Simulation summary

* orthorhombic ScHfSi (No. 69): DFT (r2SCAN) ρ_calc 7.24 g/cm³, energy relative to competing phases 113 meV/atom, atomisation energy per atom 5.66 eV atom⁻¹, electronic density of states at the Fermi level N(EF) 1.16 per eV per atom
* monoclinic ZrSi2N4 (No. 4): DFT (r2SCAN) heat of formation -1.34 eV atom⁻¹
* orthorhombic Y3GeO7 (011) surface (No. 20): DFT (r2SCAN) surface formation energy 0.86 J m-2
* orthorhombic YFeAl (No. 74): DFT (r2SCAN) (remark: the magnetic order is undecided) max. atomic moment 2.76 μB, saturation magnetization 0.00 T, spin polarization ratio at the Fermi energy (absolute value) 0.00 %, ferromagnetic stabilization energy relative to the lowest competing magnetic order -4 meV per magnetic atom; vs expt.: YFeAl (MgZn2 type, P63/mmc): saturation moment per atom = 0.033 μB
* BiSb2S5 (C2/m): HSE06+D3 computed minimum direct band gap 1.46 eV, ρ_calc 5.47 g/cm³
* trigonal Sc2GaN3 (No. 156): DFT (r2SCAN) heat of formation -1.64 eV atom⁻¹
* monoclinic YAlSiO5 (No. 14): DFT (r2SCAN) heat of formation -3.43 eV atom⁻¹
* TiPd3Si3 (C2/c): DFT (r2SCAN) heat of formation -0.59 eV atom⁻¹
* monoclinic InHf3N5 (No. 12): DFT (r2SCAN) heat of formation -1.31 eV atom⁻¹
* orthorhombic Ba2Sb2Te5 (No. 55): DFT (r2SCAN) V/N 36.7 Å³/atom
* Ni2VO4 (I41/amd): r²SCAN+U B0 199 GPa
* rhombohedral LiSnBr3 (No. 161): r²SCAN+rVV10 V/N 28.8 Å³/atom
* hexagonal HfTiMn3SiH3 (No. 186): DFT (PBEsol) modulus of rigidity 95 GPa, elastic modulus (E) 244 GPa
* orthorhombic Au4MoTe4 (No. 29): r²SCAN+rVV10 V/N 26.6 Å³/atom
* orthorhombic Li2SrNiCuN2 (No. 38): DFT (r2SCAN) ρ_calc 4.40 g/cm³
* triclinic AuAlWO6 (No. 2): DFT (r2SCAN) computed minimum direct band gap 2.32 eV
* monoclinic SrBC2 (No. 12): hybrid DFT (HSE06) computed bandgap energy 1.40 eV
* orthorhombic MgFeGa (No. 51): DFT (r2SCAN) net spin moment 0.00 μ_B/atom
* trigonal Li3O (No. 164): DFT (r2SCAN) V/N 10.2 Å³/atom
* orthorhombic GeSe2 (No. 26): r²SCAN+rVV10 computed minimum direct band gap 0.83 eV; vs expt.: GeSe2 (P21/c): band gap = 2.5 eV (crystalline)
* Ti9PbSi2C6 (R3m): DFT (r2SCAN) heat of formation -0.88 eV atom⁻¹
* tetragonal MnSi2Bi (No. 123): r²SCAN+rVV10 (remark: the magnetic order is undecided) max. atomic moment 2.13 μB, saturation magnetization 0.02 T, spin polarization ratio at the Fermi energy (absolute value) 6 %, ferromagnetic stabilization energy relative to the lowest competing magnetic order -26 meV per magnetic atom
* monoclinic La2SnO4 (No. 4): r²SCAN+rVV10 ρ_calc 6.27 g/cm³, energy relative to competing phases 96 meV/atom, atomisation energy per atom 6.37 eV atom⁻¹
* Cs2HgSn (I-4c2): hybrid DFT (HSE06) computed bandgap energy 0.00 eV